DFT results

[SCAN0] tetragonal barium peroxide, under uniaxial strain of +0.75% in the [110] direction: calculated minimum direct band gap = 4.793 eV